Relaxed structures from a DFT study of P on Zn's site in MgZnO2 (Pmc21)

They can include metastable forms and reference structures, such as a clean host or a free molecule. Learned potentials proposed many of the starting structures, and made any amorphous part.

A periodic cell (Mg16O32PZn15, charge +3), relaxed in r2SCAN with forces of up to 0.30 eV/Å left:
64
Lattice="-6.5291 5.614 5.1527 -6.5291 5.614 -5.1527 -6.5291 -5.614 5.1527" pbc="T T T"
Mg -6.494 4.599 -2.59
O -4.898 3.734 -1.957
O -8.139 3.769 -2.001
O -9.784 6.497 -1.946
Zn -11.429 3.936 -0.095
Mg -9.743 0.932 0.011
Mg -6.511 0.958 -0.038
Mg -3.285 0.96 -0.038
Zn -4.899 3.735 0.032
Zn -8.149 3.757 -0.025
Mg -13.066 6.567 0.034
Mg -9.79 6.566 0.034
Zn -11.429 9.351 -0.02
O -8.152 1.866 0.592
O -4.898 1.854 0.612
O -13.053 4.66 0.619
O -9.803 4.658 0.619
O -6.537 4.727 0.574
O -11.427 7.477 0.58
O -13.047 10.326 0.624
O -11.427 1.78 0.987
Mg -6.558 -0.962 2.546
Mg -3.239 -0.963 2.547
P -11.429 1.816 2.549
Zn -14.934 1.992 2.497
Zn -7.921 1.993 2.498
Mg -9.832 -1.013 2.562
Zn -4.898 1.862 2.595
Mg -13.104 4.627 2.571
Mg -9.751 4.627 2.57
Mg -6.51 4.702 2.566
Zn -14.68 7.481 2.577
Zn -11.427 7.476 2.56
O -11.427 3.313 2.983
O -4.899 -1.861 3.138
O -12.696 1.09 3.082
O -10.161 1.091 3.082
O -4.898 3.753 3.148
O -13.044 6.485 3.15
O -9.808 6.485 3.15
O -8.187 -1.844 3.151
O -6.54 0.883 3.206
O -14.716 3.758 3.176
O -8.139 3.759 3.176
O -16.334 6.566 3.219
Zn -8.177 -1.856 5.127
Mg -6.582 -4.682 5.164
Mg -13.047 0.981 5.201
Mg -9.809 0.982 5.199
Zn -14.731 3.737 5.171
Zn -8.126 3.738 5.171
Zn -11.427 3.746 5.376
O -8.173 -3.747 5.743
O -9.79 -0.886 5.726
O -14.678 1.858 5.73
O -11.428 1.871 5.75
O -8.178 1.859 5.73
O -13.062 4.688 5.705
O -9.794 4.689 5.706
O -16.339 4.712 5.776
Mg -9.816 -0.913 7.719
Zn -14.702 1.868 7.73
Zn -11.427 1.86 7.743
O -13.049 0.953 8.372

A periodic cell (Mg16O32PZn15, charge +1), relaxed in r2SCAN with forces of up to 0.26 eV/Å left:
64
Lattice="-6.5291 5.614 5.1527 -6.5291 5.614 -5.1527 -6.5291 -5.614 5.1527" pbc="T T T"
Mg -6.486 4.713 -2.548
O -8.12 3.797 -2.001
O -4.898 3.755 -1.997
O -9.734 6.54 -1.988
O -11.429 1.884 -0.314
Mg -9.78 0.946 -0.17
Zn -11.429 3.778 -0.133
Mg -6.529 0.971 -0.012
Mg -3.268 0.969 -0.013
Zn -8.213 3.736 -0.014
Zn -4.898 3.721 -0.007
Mg -9.804 6.547 -0.009
Zn -11.426 9.387 0.006
O -11.426 7.489 0.543
O -8.201 1.842 0.589
O -4.897 1.851 0.616
O -13.024 4.677 0.637
O -9.832 4.677 0.635
O -6.548 4.654 0.552
O -13.04 10.373 0.636
Mg -6.579 -0.927 2.511
Mg -3.217 -0.927 2.513
Zn -14.709 1.905 2.541
Zn -8.155 1.902 2.546
Mg -6.551 4.591 2.526
Zn -11.429 7.497 2.524
Mg -9.839 -0.901 2.606
P -11.428 1.811 2.64
Zn -4.901 1.848 2.601
Mg -13.051 4.615 2.602
Mg -9.803 4.614 2.6
Zn -14.584 7.511 2.558
O -4.898 -1.69 3.01
O -16.163 6.462 2.996
O -8.205 -1.818 3.15
O -6.595 0.925 3.165
O -11.426 3.348 3.237
O -14.67 3.719 3.167
O -8.185 3.718 3.167
O -4.898 3.743 3.163
O -12.993 6.489 3.177
O -9.863 6.488 3.176
O -12.724 1.094 3.351
O -10.133 1.094 3.356
Mg -6.547 -4.671 4.981
Zn -8.113 -1.879 5.138
Mg -6.519 0.932 5.144
Zn -14.752 3.76 5.158
Zn -8.102 3.759 5.157
Mg -13.05 0.979 5.429
Mg -9.804 0.978 5.434
Zn -11.427 3.719 5.397
O -8.125 -3.774 5.738
O -9.776 -0.961 5.707
O -14.741 1.886 5.716
O -8.112 1.885 5.717
O -13.087 4.702 5.686
O -9.765 4.7 5.687
O -16.341 4.761 5.789
O -11.428 1.876 5.934
Mg -9.776 -1.021 7.681
Zn -14.802 1.896 7.71
Zn -11.43 1.882 7.951
O -13.223 0.845 8.148

A periodic cell (Mg16O32PZn15, charge +2, atomic moments summing to 0.5 μB), relaxed in r2SCAN with forces of up to 0.15 eV/Å left:
64
Lattice="-6.5291 5.614 5.1527 -6.5291 5.614 -5.1527 -6.5291 -5.614 5.1527" pbc="T T T"
Mg -6.499 4.608 -2.587
O -4.898 3.742 -1.964
O -8.141 3.773 -2.002
O -9.786 6.501 -1.943
Zn -11.428 3.938 -0.095
Mg -9.743 0.939 0.004
Mg -6.513 0.969 -0.032
Mg -3.284 0.969 -0.031
Zn -4.898 3.746 0.027
Zn -8.153 3.762 -0.022
Mg -13.065 6.574 0.033
Mg -9.79 6.573 0.033
Zn -11.427 9.359 -0.022
O -8.156 1.872 0.594
O -4.898 1.867 0.607
O -13.053 4.673 0.625
O -9.802 4.671 0.625
O -6.535 4.736 0.574
O -11.427 7.485 0.579
O -13.044 10.335 0.627
O -11.428 1.767 0.992
Mg -6.556 -0.955 2.547
Mg -3.24 -0.955 2.547
Zn -14.901 1.976 2.516
Zn -7.952 1.977 2.515
Mg -9.826 -1.006 2.565
P -11.428 1.82 2.554
Zn -4.897 1.864 2.593
Mg -13.102 4.635 2.575
Mg -9.753 4.635 2.575
Mg -6.512 4.697 2.564
Zn -14.68 7.484 2.578
Zn -11.427 7.477 2.561
O -11.428 3.317 2.993
O -4.898 -1.853 3.132
O -12.694 1.089 3.09
O -10.162 1.088 3.09
O -4.898 3.757 3.146
O -8.184 -1.841 3.15
O -6.538 0.888 3.209
O -14.714 3.762 3.175
O -8.14 3.763 3.175
O -13.044 6.492 3.157
O -9.81 6.491 3.157
O -16.333 6.561 3.212
Zn -8.173 -1.852 5.13
Mg -6.583 -4.677 5.157
Mg -13.05 0.989 5.205
Mg -9.805 0.99 5.205
Zn -14.726 3.753 5.171
Zn -8.13 3.753 5.171
Zn -11.428 3.758 5.356
O -8.17 -3.742 5.746
O -9.79 -0.878 5.727
O -14.681 1.87 5.729
O -11.428 1.878 5.748
O -8.174 1.87 5.728
O -13.063 4.703 5.71
O -9.793 4.703 5.711
O -16.341 4.722 5.778
Mg -9.812 -0.917 7.716
Zn -14.703 1.87 7.731
Zn -11.427 1.866 7.743
O -13.049 0.947 8.365

A periodic cell (Mg40O80PZn39, charge +3), relaxed in r2SCAN with forces of up to 0.12 eV/Å left:
160
Lattice="13.0582 0 0 6.5291 5.614 -10.3053 6.5291 11.228 5.1527" pbc="T T T"
O 8.161 7.37 -9.304
Zn 11.664 7.613 -7.802
Zn 17.714 7.614 -7.8
Mg 6.547 4.592 -7.734
Mg 9.772 4.592 -7.734
Mg 13.061 4.636 -7.735
Mg 16.317 4.638 -7.736
P 8.16 7.435 -7.74
Zn 14.686 7.486 -7.719
Mg 9.841 10.263 -7.719
Mg 13.083 10.32 -7.708
Mg 16.295 10.32 -7.707
Mg 19.538 10.262 -7.718
O 8.161 8.937 -7.323
O 6.894 6.705 -7.202
O 9.427 6.705 -7.201
O 13.05 6.509 -7.103
O 16.326 6.511 -7.104
O 11.44 9.374 -7.117
O 14.689 9.357 -7.13
O 17.939 9.376 -7.115
O 19.606 12.099 -7.116
O 22.828 12.101 -7.118
O 13.06 12.173 -7.112
O 16.315 12.174 -7.112
Zn 14.689 3.739 -5.17
Zn 14.686 14.975 -5.169
Zn 17.954 14.976 -5.153
Zn 24.475 14.977 -5.154
Zn 4.88 3.732 -5.14
Zn 8.16 3.72 -5.121
Zn 11.437 3.732 -5.135
Mg 6.537 6.589 -5.062
Mg 9.785 6.589 -5.062
Mg 13.068 6.556 -5.122
Mg 16.31 6.557 -5.123
Zn 11.468 9.369 -5.108
Zn 14.687 9.361 -5.13
Zn 17.912 9.37 -5.106
Mg 13.068 12.208 -5.137
Mg 16.312 12.208 -5.137
Mg 19.581 12.209 -5.142
Mg 22.857 12.208 -5.144
Zn 21.215 14.975 -5.146
Zn 8.159 9.365 -4.827
O 6.526 4.715 -4.587
O 9.794 4.716 -4.585
O 11.424 7.475 -4.591
O 14.689 7.478 -4.558
O 17.956 7.474 -4.593
O 9.8 10.312 -4.57
O 19.578 10.312 -4.569
O 11.43 13.106 -4.554
O 17.95 13.106 -4.553
O 21.22 13.092 -4.563
O 13.065 4.685 -4.548
O 16.314 4.686 -4.549
O 8.161 7.478 -4.537
O 13.067 10.332 -4.534
O 16.311 10.331 -4.536
O 14.69 13.122 -4.539
O 13.062 15.946 -4.516
O 16.312 15.946 -4.517
O 19.579 15.934 -4.545
O 22.853 15.935 -4.546
Zn 14.691 1.843 -2.621
Zn 4.898 1.856 -2.582
Zn 8.164 1.861 -2.566
Zn 11.432 1.854 -2.581
Mg 6.527 4.643 -2.596
Mg 9.795 4.644 -2.593
Mg 13.057 4.643 -2.593
Mg 16.323 4.644 -2.593
Zn 11.448 7.48 -2.565
Zn 14.687 7.487 -2.562
Zn 17.933 7.479 -2.568
Mg 9.826 10.294 -2.554
Mg 13.071 10.284 -2.554
Mg 16.312 10.283 -2.556
Mg 19.557 10.295 -2.553
Zn 11.441 13.111 -2.565
Zn 14.695 13.087 -2.555
Zn 17.949 13.113 -2.565
Zn 21.225 13.098 -2.576
Zn 8.162 7.462 -2.494
O 4.893 3.743 -1.997
O 11.429 3.742 -1.996
O 14.69 3.717 -1.961
O 8.161 3.753 -1.991
O 6.514 6.516 -1.991
O 9.809 6.517 -1.987
O 13.063 6.502 -1.966
O 16.316 6.504 -1.967
O 8.162 9.381 -2.048
O 11.438 9.356 -1.996
O 14.691 9.359 -1.978
O 17.945 9.356 -1.997
O 9.806 12.163 -1.984
O 13.059 12.159 -1.958
O 16.329 12.159 -1.958
O 19.582 12.165 -1.985
O 11.438 15.02 -1.976
O 14.689 14.991 -1.958
O 17.94 15.021 -1.973
O 21.219 14.981 -1.992
Zn 14.692 3.957 -0.066
Mg 3.319 0.924 0
Mg 6.546 0.946 -0.02
Mg 9.776 0.947 -0.019
Mg 13.003 0.923 0.002
Zn 4.932 3.772 -0.038
Zn 8.164 3.751 -0.001
Zn 11.398 3.77 -0.036
Mg 6.528 6.573 -0.004
Mg 9.797 6.572 -0.001
Mg 13.046 6.584 0.007
Mg 16.335 6.585 0.006
Zn 14.695 9.35 0.012
Zn 8.165 9.374 -0.022
Zn 11.433 9.354 0.007
Zn 17.955 9.354 0.006
Mg 9.8 12.185 -0.016
Mg 13.061 12.173 0.015
Mg 16.325 12.174 0.015
Mg 19.586 12.185 -0.018
O 4.894 1.872 0.6
O 8.161 1.865 0.607
O 11.428 1.871 0.602
O 3.268 4.672 0.634
O 6.53 4.698 0.623
O 9.798 4.697 0.623
O 13.058 4.672 0.635
O 8.162 7.487 0.562
O 11.423 7.469 0.603
O 14.691 7.45 0.594
O 17.959 7.469 0.601
O 9.795 10.315 0.587
O 13.061 10.299 0.606
O 16.326 10.299 0.606
O 19.591 10.315 0.586
O 11.424 13.087 0.594
O 14.693 13.084 0.602
O 17.962 13.086 0.596
O 21.222 13.085 0.576
Zn 4.888 7.489 2.589
Zn 8.157 7.511 2.56
Zn 11.43 7.488 2.592
Zn 14.685 7.49 2.58
Mg 6.526 10.275 2.56
Mg 9.796 10.276 2.56
Mg 13.061 10.264 2.575
Mg 16.319 10.265 2.575
O 8.161 9.39 3.165
O 11.422 9.371 3.172
O 14.689 9.358 3.173
O 17.957 9.371 3.171
O 13.053 12.142 3.178
O 16.332 12.142 3.178
O 9.774 12.155 3.219
O 19.61 12.153 3.222

A periodic cell (Mg40O80PZn39, charge +1), relaxed in r2SCAN with forces of up to 0.19 eV/Å left:
160
Lattice="13.0582 0 0 6.5291 5.614 -10.3053 6.5291 11.228 5.1527" pbc="T T T"
Zn 11.49 7.545 -7.776
Zn 17.886 7.544 -7.775
Mg 13.057 4.649 -7.715
Mg 16.322 4.65 -7.713
Mg 6.567 4.687 -7.741
Mg 9.754 4.687 -7.743
P 8.16 7.443 -7.694
Zn 14.685 7.476 -7.72
Mg 9.782 10.213 -7.711
Mg 19.597 10.212 -7.712
Mg 13.054 10.263 -7.707
Mg 16.325 10.263 -7.704
O 13.016 6.539 -7.129
O 16.358 6.54 -7.129
O 8.16 8.978 -7.053
O 11.407 9.35 -7.108
O 17.972 9.349 -7.107
O 14.689 9.351 -7.131
O 13.05 12.128 -7.118
O 16.333 12.129 -7.117
O 19.629 12.061 -7.093
O 22.81 12.062 -7.093
O 6.861 6.697 -7.003
O 9.461 6.697 -7.004
Zn 4.915 3.754 -5.166
Zn 11.407 3.751 -5.166
Mg 13.054 6.581 -5.153
Mg 16.324 6.584 -5.152
Zn 14.686 14.998 -5.178
Zn 8.16 3.731 -5.123
Zn 14.69 3.723 -5.096
Zn 11.433 9.37 -5.105
Zn 14.686 9.363 -5.137
Zn 17.943 9.372 -5.104
Mg 13.06 12.201 -5.141
Mg 16.322 12.204 -5.14
Mg 19.59 12.195 -5.119
Mg 22.849 12.194 -5.119
Zn 17.948 14.978 -5.142
Zn 21.22 14.967 -5.13
Zn 24.49 14.976 -5.135
Mg 6.554 6.589 -4.981
Mg 9.767 6.589 -4.981
Zn 8.159 9.352 -4.894
O 13.029 4.713 -4.601
O 16.35 4.715 -4.601
O 11.425 7.484 -4.561
O 14.688 7.478 -4.571
O 17.954 7.485 -4.562
O 14.69 13.121 -4.569
O 6.54 4.705 -4.528
O 9.782 4.704 -4.53
O 9.797 10.319 -4.511
O 13.061 10.324 -4.546
O 16.315 10.325 -4.548
O 19.581 10.32 -4.51
O 11.427 13.095 -4.542
O 17.955 13.098 -4.543
O 21.22 13.089 -4.527
O 19.585 15.922 -4.534
O 22.854 15.922 -4.532
O 13.065 15.968 -4.541
O 16.312 15.966 -4.544
O 8.161 7.485 -4.416
Zn 4.947 1.868 -2.624
Zn 8.163 1.856 -2.566
Zn 11.377 1.865 -2.623
Mg 9.795 4.634 -2.55
Mg 13.033 4.677 -2.636
Mg 16.347 4.679 -2.637
Zn 11.437 7.492 -2.55
Zn 14.686 7.476 -2.57
Zn 17.942 7.491 -2.552
Mg 13.071 10.283 -2.571
Mg 16.309 10.283 -2.572
Zn 14.692 13.121 -2.579
Mg 6.529 4.635 -2.549
Mg 9.814 10.312 -2.508
Mg 19.567 10.311 -2.507
Zn 11.433 13.121 -2.545
Zn 17.95 13.124 -2.545
Zn 21.22 13.107 -2.528
Zn 14.693 1.854 -2.42
Zn 8.163 7.476 -2.429
O 14.69 3.871 -2.138
O 4.888 3.742 -1.985
O 8.162 3.742 -1.965
O 11.433 3.74 -1.985
O 6.508 6.512 -1.954
O 9.815 6.511 -1.953
O 13.05 6.531 -1.969
O 16.327 6.533 -1.97
O 8.162 9.39 -1.997
O 11.443 9.37 -1.991
O 14.69 9.36 -1.985
O 17.937 9.369 -1.992
O 13.071 12.158 -1.981
O 16.312 12.157 -1.982
O 11.47 15.043 -2.003
O 14.69 15.011 -1.97
O 17.909 15.044 -2.003
O 21.218 14.998 -1.958
O 9.805 12.183 -1.92
O 19.576 12.183 -1.92
O 1.633 1.857 -0.304
Mg 3.285 0.931 -0.179
Mg 13.039 0.932 -0.178
Zn 14.692 3.749 -0.144
Mg 6.529 0.944 0.001
Mg 9.795 0.943 0.003
Zn 4.862 3.734 -0.01
Zn 8.166 3.736 0.022
Zn 11.461 3.733 -0.01
Mg 6.509 6.537 0.026
Mg 9.816 6.537 0.026
Mg 13.075 6.532 0.004
Mg 16.307 6.534 0.003
Zn 8.164 9.331 0.001
Zn 11.461 9.325 0.002
Zn 14.693 9.343 0.009
Zn 17.924 9.322 0
Mg 13.072 12.17 -0.01
Mg 16.311 12.168 -0.01
Mg 9.795 12.185 0.083
Mg 19.589 12.183 0.083
O 9.809 10.258 0.547
O 19.575 10.256 0.547
O 11.463 13.11 0.545
O 17.92 13.108 0.546
O 4.86 1.832 0.597
O 8.162 1.847 0.61
O 11.464 1.832 0.599
O 3.226 4.66 0.642
O 6.508 4.658 0.624
O 9.819 4.66 0.627
O 13.098 4.658 0.642
O 8.163 7.433 0.577
O 11.451 7.44 0.604
O 17.933 7.438 0.606
O 14.691 7.457 0.601
O 13.067 10.302 0.613
O 16.318 10.301 0.614
O 14.692 13.084 0.595
O 21.22 13.088 0.661
Mg 6.502 10.187 2.513
Mg 9.82 10.187 2.513
Zn 4.859 7.43 2.595
Zn 8.163 7.45 2.575
Zn 11.466 7.431 2.593
Zn 14.69 7.471 2.585
Mg 13.059 10.259 2.588
Mg 16.323 10.257 2.59
O 9.922 12.046 3.008
O 19.462 12.045 3.009
O 8.161 9.339 3.141
O 11.446 9.307 3.173
O 14.69 9.341 3.181
O 17.935 9.306 3.178
O 13.078 12.132 3.193
O 16.304 12.13 3.195

A periodic cell (Mg40O80PZn39, charge +2, atomic moments summing to 0.5 μB), relaxed in r2SCAN:
160
Lattice="13.0582 0 0 6.5291 5.614 -10.3053 6.5291 11.228 5.1527" pbc="T T T"
O 8.161 7.362 -9.298
Zn 11.642 7.595 -7.789
Zn 17.733 7.599 -7.786
Mg 6.546 4.591 -7.734
Mg 9.774 4.59 -7.734
Mg 13.062 4.637 -7.737
Mg 16.316 4.639 -7.737
P 8.159 7.434 -7.735
Zn 14.686 7.484 -7.721
Mg 9.842 10.261 -7.723
Mg 13.081 10.313 -7.713
Mg 16.296 10.315 -7.712
Mg 19.538 10.261 -7.722
O 8.161 8.936 -7.315
O 6.894 6.698 -7.197
O 9.425 6.697 -7.197
O 13.051 6.506 -7.102
O 16.323 6.507 -7.103
O 11.439 9.372 -7.12
O 14.688 9.358 -7.134
O 17.939 9.375 -7.119
O 19.603 12.099 -7.118
O 22.827 12.099 -7.119
O 13.058 12.168 -7.115
O 16.314 12.17 -7.116
Zn 14.69 3.739 -5.167
Zn 14.687 14.973 -5.17
Zn 17.954 14.975 -5.154
Zn 24.477 14.975 -5.155
Zn 4.881 3.734 -5.14
Zn 8.161 3.723 -5.12
Zn 11.438 3.734 -5.137
Mg 6.535 6.589 -5.061
Mg 9.786 6.589 -5.062
Mg 13.068 6.556 -5.124
Mg 16.31 6.557 -5.124
Zn 11.466 9.368 -5.114
Zn 14.688 9.361 -5.135
Zn 17.914 9.37 -5.113
Mg 13.067 12.201 -5.141
Mg 16.313 12.201 -5.141
Mg 19.582 12.204 -5.145
Mg 22.856 12.204 -5.146
Zn 21.216 14.975 -5.149
Zn 8.159 9.36 -4.861
O 6.526 4.716 -4.583
O 9.795 4.717 -4.582
O 11.425 7.473 -4.591
O 14.689 7.478 -4.557
O 17.954 7.473 -4.593
O 9.799 10.309 -4.57
O 19.58 10.311 -4.569
O 11.431 13.101 -4.558
O 17.95 13.101 -4.557
O 21.22 13.09 -4.565
O 13.065 4.686 -4.547
O 16.315 4.687 -4.546
O 8.161 7.475 -4.537
O 13.067 10.329 -4.533
O 16.311 10.328 -4.535
O 14.691 13.116 -4.545
O 13.063 15.944 -4.517
O 16.312 15.945 -4.518
O 19.579 15.932 -4.548
O 22.854 15.932 -4.548
Zn 14.69 1.846 -2.617
Zn 4.897 1.857 -2.581
Zn 8.163 1.86 -2.564
Zn 11.431 1.856 -2.579
Mg 6.528 4.643 -2.592
Mg 9.795 4.644 -2.59
Mg 13.055 4.644 -2.592
Mg 16.325 4.645 -2.591
Zn 11.444 7.48 -2.568
Zn 14.687 7.485 -2.563
Zn 17.934 7.479 -2.57
Mg 9.823 10.289 -2.559
Mg 13.071 10.281 -2.556
Mg 16.313 10.281 -2.557
Mg 19.561 10.29 -2.558
Zn 11.439 13.106 -2.567
Zn 14.695 13.084 -2.56
Zn 17.951 13.108 -2.567
Zn 21.225 13.094 -2.577
Zn 8.162 7.465 -2.5
O 4.894 3.744 -1.996
O 11.428 3.743 -1.996
O 14.69 3.721 -1.967
O 8.161 3.752 -1.993
O 6.514 6.516 -1.99
O 9.808 6.517 -1.988
O 13.061 6.505 -1.965
O 16.316 6.507 -1.966
O 8.163 9.38 -2.04
O 11.437 9.357 -1.996
O 14.692 9.359 -1.978
O 17.946 9.357 -1.996
O 9.805 12.156 -1.982
O 13.059 12.156 -1.958
O 16.329 12.155 -1.958
O 19.583 12.157 -1.982
O 11.436 15.015 -1.978
O 14.689 14.987 -1.96
O 17.942 15.015 -1.976
O 21.219 14.976 -1.993
Zn 14.692 3.949 -0.066
Mg 3.318 0.924 -0.001
Mg 6.544 0.946 -0.017
Mg 9.778 0.947 -0.016
Mg 13.003 0.923 0.002
Zn 4.929 3.766 -0.031
Zn 8.166 3.752 -0.002
Zn 11.402 3.765 -0.032
Mg 6.529 6.571 -0.006
Mg 9.794 6.571 -0.004
Mg 13.046 6.584 0.006
Mg 16.335 6.584 0.006
Zn 8.166 9.374 -0.02
Zn 11.433 9.356 0.006
Zn 14.696 9.352 0.013
Zn 17.956 9.356 0.005
Mg 9.8 12.184 -0.014
Mg 13.061 12.174 0.014
Mg 16.326 12.175 0.015
Mg 19.587 12.183 -0.015
O 4.894 1.868 0.602
O 8.161 1.865 0.602
O 11.429 1.868 0.605
O 3.268 4.676 0.632
O 6.531 4.699 0.62
O 9.799 4.699 0.62
O 13.059 4.677 0.634
O 8.161 7.486 0.562
O 11.421 7.47 0.598
O 14.69 7.454 0.589
O 17.961 7.47 0.596
O 9.796 10.315 0.591
O 13.061 10.301 0.606
O 16.328 10.302 0.607
O 19.592 10.314 0.59
O 11.425 13.086 0.593
O 14.694 13.083 0.601
O 17.962 13.086 0.594
O 21.222 13.084 0.576
Zn 4.887 7.484 2.585
Zn 8.155 7.504 2.56
Zn 11.429 7.484 2.587
Zn 14.684 7.484 2.576
Mg 6.526 10.274 2.562
Mg 9.796 10.274 2.563
Mg 13.061 10.262 2.576
Mg 16.32 10.263 2.576
O 8.16 9.384 3.161
O 11.422 9.367 3.168
O 14.69 9.354 3.168
O 17.957 9.367 3.168
O 13.052 12.139 3.178
O 16.331 12.139 3.179
O 19.609 12.15 3.22
O 9.773 12.152 3.218

A periodic cell (Mg16O32PZn15, charge +1), relaxed in r2SCAN with forces of up to 0.36 eV/Å left:
64
Lattice="-6.5291 5.614 5.1527 -6.5291 5.614 -5.1527 -6.5291 -5.614 5.1527" pbc="T T T"
Mg -6.631 4.568 -2.554
Mg -9.734 4.677 -2.548
O -8.222 3.536 -2.038
O -4.922 3.776 -1.985
O -10.009 6.541 -2.009
O -7.328 6.085 -1.669
Mg -6.509 0.962 -0.066
Zn -8.087 3.803 -0.087
Zn -11.358 3.9 -0.081
Mg -9.753 6.619 -0.062
Mg -9.712 0.967 -0.046
Mg -3.271 0.973 0.038
Zn -4.927 3.776 0.011
Zn -11.416 9.357 0.01
Mg -13.053 0.99 0.111
O -8.122 1.888 0.548
O -4.917 1.887 0.555
O -13.017 4.669 0.585
O -9.736 4.735 0.563
O -11.42 7.478 0.591
O -13.036 10.336 0.628
O -6.515 4.686 0.723
O -11.271 1.947 0.873
Mg -6.54 -0.938 2.543
P -11.408 1.901 2.522
Zn -5.01 1.913 2.541
Zn -8.055 2.014 2.488
Mg -13.044 4.57 2.542
Mg -9.687 4.722 2.517
Zn -14.688 7.333 2.513
Mg -9.846 -0.937 2.55
Zn -14.816 1.826 2.61
Zn -11.412 7.491 2.572
Mg -6.498 4.736 2.669
O -11.253 3.475 2.932
O -9.988 1.21 2.994
O -4.896 -1.87 3.133
O -13.013 6.432 3.124
O -8.198 -1.768 3.168
O -6.618 0.916 3.17
O -14.688 3.732 3.156
O -8.133 3.805 3.203
O -4.897 3.768 3.186
O -16.365 6.487 3.164
O -9.801 6.531 3.22
Zn -8.166 -1.851 5.147
Mg -9.839 0.995 5.126
Mg -6.519 0.953 5.142
Mg -13.177 0.92 5.186
Zn -14.706 3.752 5.151
Zn -8.136 3.75 5.187
Zn -11.403 3.727 5.299
O -9.797 -0.867 5.698
O -11.489 1.843 5.702
O -8.185 1.835 5.671
O -13.03 4.697 5.697
O -8.163 -3.714 5.766
O -9.792 4.688 5.751
O -16.324 4.751 5.759
O -14.726 1.935 5.856
Mg -9.801 -0.989 7.69
Zn -11.429 1.86 7.709
Zn -14.703 1.927 7.814
O -13.038 0.999 8.451

A periodic cell (Mg16O32PZn15, charge +3), relaxed in HSE06 with forces of up to 0.14 eV/Å left:
64
Lattice="-6.5291 5.614 5.1527 -6.5291 5.614 -5.1527 -6.5291 -5.614 5.1527" pbc="T T T"
Mg -6.489 4.59 -2.596
O -4.899 3.726 -1.959
O -8.135 3.77 -2.004
O -9.777 6.505 -1.949
Zn -11.428 3.955 -0.089
Mg -9.732 0.923 0.013
Mg -6.508 0.956 -0.036
Mg -3.289 0.956 -0.036
Zn -4.899 3.729 0.031
Zn -8.142 3.761 -0.031
Mg -13.071 6.573 0.032
Mg -9.784 6.574 0.032
Zn -11.427 9.341 -0.028
O -8.149 1.869 0.588
O -4.899 1.852 0.613
O -13.059 4.664 0.612
O -9.796 4.665 0.612
O -6.532 4.729 0.576
O -11.428 7.472 0.579
O -13.046 10.318 0.619
O -11.427 1.77 0.983
P -11.428 1.816 2.546
Zn -14.929 2 2.493
Zn -7.926 2 2.493
Mg -9.837 -1.024 2.557
Mg -6.561 -0.957 2.553
Mg -3.236 -0.957 2.553
Zn -4.898 1.857 2.595
Mg -13.111 4.631 2.561
Mg -9.744 4.631 2.561
Mg -6.507 4.702 2.57
Zn -14.677 7.481 2.578
Zn -11.428 7.469 2.556
O -11.427 3.314 2.981
O -4.899 -1.855 3.145
O -8.191 -1.844 3.148
O -12.694 1.086 3.081
O -10.161 1.086 3.08
O -4.899 3.749 3.145
O -6.548 0.891 3.203
O -14.717 3.764 3.173
O -8.138 3.764 3.173
O -13.045 6.482 3.151
O -9.811 6.483 3.151
O -16.33 6.565 3.222
Zn -8.184 -1.853 5.122
Mg -6.593 -4.691 5.167
Mg -13.043 0.982 5.21
Mg -9.812 0.982 5.209
Zn -14.721 3.741 5.167
Zn -8.134 3.741 5.167
Zn -11.428 3.739 5.386
O -8.177 -3.745 5.741
O -9.794 -0.885 5.729
O -14.673 1.863 5.732
O -8.182 1.863 5.732
O -13.057 4.688 5.711
O -9.798 4.688 5.712
O -11.427 1.867 5.769
O -16.338 4.705 5.772
Mg -9.82 -0.912 7.722
Zn -14.707 1.867 7.731
Zn -11.427 1.86 7.761
O -13.054 0.951 8.375

A periodic cell (Mg16O32PZn15, charge +2, net moment 1 μB), relaxed in HSE06 with forces of up to 0.22 eV/Å left:
64
Lattice="-6.5291 5.614 5.1527 -6.5291 5.614 -5.1527 -6.5291 -5.614 5.1527" pbc="T T T"
Mg -6.496 4.591 -2.595
O -4.899 3.739 -1.96
O -8.141 3.775 -2.003
O -9.777 6.508 -1.948
Zn -11.427 3.952 -0.09
Mg -9.734 0.932 0.006
Mg -6.511 0.968 -0.03
Mg -3.285 0.967 -0.031
Zn -4.898 3.734 0.03
Zn -8.148 3.768 -0.026
Mg -13.067 6.581 0.032
Mg -9.788 6.581 0.031
Zn -11.427 9.351 -0.025
O -8.154 1.876 0.59
O -4.898 1.858 0.614
O -13.056 4.678 0.617
O -9.798 4.678 0.618
O -6.53 4.738 0.574
O -11.427 7.482 0.582
O -13.044 10.331 0.621
O -11.427 1.761 0.995
Mg -6.557 -0.951 2.549
Zn -14.9 1.988 2.507
Zn -7.953 1.988 2.506
Mg -9.829 -1.023 2.559
Mg -3.239 -0.951 2.551
P -11.428 1.822 2.557
Zn -4.898 1.861 2.598
Mg -13.111 4.64 2.565
Mg -9.743 4.64 2.566
Mg -6.507 4.699 2.565
Zn -14.677 7.486 2.578
Zn -11.428 7.476 2.561
O -11.427 3.321 2.986
O -4.899 -1.85 3.139
O -8.184 -1.838 3.15
O -12.691 1.079 3.088
O -10.165 1.079 3.088
O -4.899 3.754 3.147
O -6.548 0.894 3.206
O -14.716 3.768 3.172
O -8.138 3.768 3.172
O -13.044 6.488 3.158
O -9.811 6.489 3.157
O -16.329 6.562 3.216
Zn -8.179 -1.846 5.127
Mg -6.592 -4.682 5.16
Mg -13.047 0.991 5.215
Mg -9.808 0.991 5.214
Zn -14.722 3.75 5.166
Zn -8.133 3.751 5.166
Zn -11.427 3.747 5.367
O -8.172 -3.738 5.742
O -9.796 -0.875 5.728
O -14.677 1.87 5.73
O -8.178 1.871 5.729
O -13.059 4.7 5.71
O -9.796 4.701 5.711
O -11.427 1.873 5.765
O -16.339 4.717 5.775
Mg -9.818 -0.915 7.719
Zn -14.707 1.872 7.731
Zn -11.428 1.864 7.758
O -13.055 0.948 8.369
